{"compound": "Ag2ZnF4 (silver zinc fluoride)", "space_group": "I4/mmm", "method": "DFT (r2SCAN)", "E_f [eV per atom]": -1.74}
{"compound": "AgZnAl", "space_group": "Ama2", "method": "DFT (r2SCAN)", "magnetic moment per atom [Bohr magnetons per atom]": 0.00}
{"compound": "intermetallic KGa2Al2", "space_group": "I4/mmm", "method": "DFT (r2SCAN)", "300 K resistivity of 8-nm-wide square nanowires calculated with the r²SCAN functional [μΩ-cm]": 26.6}
{"compound": "Hg2Mo2O7 (mercury molybdenum oxide)", "space_group": "P-1", "method": "an independent-particle absorption spectrum (r2SCAN, shifted to HSE06's gap)", "optical anisotropy Δn (589 nm)": 0.300, "refractive index at a wavelength of 589 nm": 2.43, "computed absorption onset relative to the band gap [eV]": 0.04}
{"compound": "intermetallic Tm4PdCuHg2", "space_group": "P4/mmm", "method": "a learned potential, Reuss's bound at 300 K, on a structure that the potential relaxed and DFT didn't", "bulk modulus in the Reuss approximation at 300 K computed with a machine-learned force field [GPa]": 78.6}
{"compound": "AcOBr", "space_group": "P4/nmm", "method": "r2SCAN+D4", "density [g/cm^3]": 7.79, "E_hull (compound itself excluded from the hull) [meV per atom]": -209, "measured": "density 7.89 g/cm³ (298 K)"}
{"compound": "Sr2Mg3Zn", "space_group": "P63/mmc", "method": "DFT (r2SCAN)", "E_f [eV per atom]": -0.12}
{"compound": "Cs2TeSe4", "space_group": "Cmcm", "method": "r2SCAN+rVV10", "mean atomic volume [Å^3/atom]": 34.9}
{"compound": "intermetallic CaErGa", "space_group": "Pnma", "method": "DFT (r2SCAN)", "orientationally averaged coefficient of linear thermal expansion α_L at 300 K from fully quasiharmonic r²SCAN calculations [ppm/K]": 13.5, "r²SCAN fraction of the positive part of CTE(300 K) compensated by modes with γ_i < 0 [%]": 17, "adiabatic temperature rise per unit pressure at 300 K from r2SCAN [K/GPa]": 8.2}
{"compound": "K2HfAs2O6", "space_group": "R-3m", "method": "G₀W₀@r2SCAN", "computed E_g,dir − E_g (G0W0, no excitonic effects) [eV]": 0.42}
{"compound": "NaNbMoO6 (sodium niobium molybdenum oxide)", "space_group": "P2_1", "method": "r2SCANh", "E_f [eV per atom]": -2.42}
{"compound": "Cu2OF2", "space_group": "Ibam", "method": "DFT (r2SCAN)", "density [g/cm^3]": 5.47, "E_hull (compound itself excluded from the hull) [meV per atom]": 16, "energy of cohesion [eV per atom]": 3.88}
{"compound": "Pb2OF2", "space_group": "Ibam", "method": "r2SCAN+rVV10", "highest Γ-point phonon frequency without LO–TO splitting [cm⁻¹]": 506}
{"compound": "α-PbAlO(BO3)", "system": "temperature: 300", "method": "Boltzmann equation in r2SCAN", "r2SCAN BTE lattice thermal conductivity at 300 K, averaged over x, y and z [W/(m K)]": 4.97, "smallest principal value of the lattice thermal conductivity tensor at 300 K calculated with the r²SCAN functional [W/(m K)]": 4.05, "maximum-to-minimum directional phonon thermal conductivity ratio at 300 K from the r²SCAN functional": 1.6, "mean relative phonon linewidth at 300 K (r2SCAN) [%]": 1.7, "ratio of coherence conductivity κ_c to total lattice thermal conductivity κ_L at 300 K (BTE with the r2SCAN functional) [%]": 8}
{"compound": "Zn2P2Se6", "space_group": "R-3", "method": "vdW-DF3-opt2", "magnetic moment per atom [Bohr magnetons per atom]": 0.00}
{"compound": "K2SnI4 (potassium tin iodide)", "space_group": "C2/m", "method": "r2SCAN+rVV10", "computed Kane parameter E_p for the transition across the lowest direct bandgap [eV]": 1.40}